Compound & Symmetry & System & Functional & Remark & Result \\
\hline
NaBa₂O₆At & Fm-3m & -3.6% uniaxial strain along [001], other dimensions held & HSE & - & calculated smallest direct gap 2.988 eV; strain energy 10.98 meV per atom; uniaxial stress (+ tensile, − compressive) -6.484 GPa \\
Na₂ZrSeO₆ & R-3 & -1% biaxial strain in the (0001) plane & PET-OMat-S (machine-learned potential) & - & mean atomic volume 11 Å^3/atom \\
UPdSb2 & P4/nmm & - & GGA-PBEsol & not the ground state; without LO-TO splitting & highest-frequency Γ mode without LO–TO splitting 180 cm^-1 \\
delafossite CuInO2 & R-3m & +3.38% shear strain between [0001] and [11-20] & GGA-PBEsol & - & strain energy 0.875 meV per atom; σ_shear 0.611 GPa \\
Ti₆Ga₂O & Fm-3m & - & HSE & - & νH 0.292; vL (polycrystal) 6.676 km/s; polycrystalline shear wave velocity 3.622 km/s; θD from the mean sound velocity 491.9 K \\
GaBiTe & Pnma & - & M06-2X & - & calculated smallest direct gap 3.089 eV \\
Zn₈S₅Se₂Te & P3m1 & +0.75% biaxial strain in the (0001) plane & PET-OMAD-S (machine-learned potential) & - & mean atomic volume 21 Å^3/atom \\
In₂Ga₂S₃Se & R3m & - & MS0 & doubtful: it includes the strain energy of another functional's geometry & formation energy from the elements -0.6 eV per atom \\
MnPtTe & R3m & -1.5% uniaxial strain along [1-100], other dimensions held & PBEsol+DMFT & - & maximum dynamically screened moment of a d shell in the paramagnetic state 4.160 Bohr magnetons; instantaneous d-shell moment (maximum over sites) 4.221 Bohr magnetons \\
Cs₂U₂O₇ & C2/m & +0.75% biaxial strain in the (001) plane & B3PW91 & - & calculated smallest direct gap 3.746 eV \\
HfTi₂Cr₂N₅ & R3m & R3m order with 20% unlike pairs & MACE-MPA-0 (machine-learned potential) & - & relative energy E_rel (reference: R-3m ordering) 8.617 meV per atom \\
MgNiSn₂O₆ & R3 & - & SevenNet-l3i5 (machine-learned potential) & - & mean atomic volume 12 Å^3/atom \\
Mo2RuCo & P4/mmm & - & vdW-DF-cx & - & mean density of states in a window of roughly ±0.2 eV centred on EF 0.903 states/eV per atom; Fermi velocity averaged over the Fermi surface 4.942 10⁵ m/s \\
CrCu₃ & I4/mmm & on the lattice of CrAl3 & r²SCAN & - & mean density of states in a window of roughly ±0.4 eV centred on EF 0.364 states/eV per atom; Voigt–Reuss–Hill shear modulus 26.09 GPa; isotropic Young's modulus in the Voigt–Reuss–Hill (VRH) scheme 66.72 GPa; largest on-site spin moment 3.777 Bohr magnetons; νH 0.279 \\
CH₄N₂Se & P-42₁m & +2% biaxial strain in the (001) plane & DD-r2SCANH & - & calculated smallest direct gap 6.607 eV \\
BaY₂Se₃ & P-3m1 & P3m1 order with 17% unlike pairs & GGA-PBEsol & - & mean density of states in a window of roughly ±0.4 eV centred on EF 0.387 states/eV per atom \\